Crystal & Symmetry & System & Method & Remark & Mn local moment for q = -2 (PAW sphere) [μ_B] \\
\hline
ferroelectric LiNbO3 & R3c & Mn on Li's site & DFT-r2SCAN & this charge state isn't settled & 4.40 \\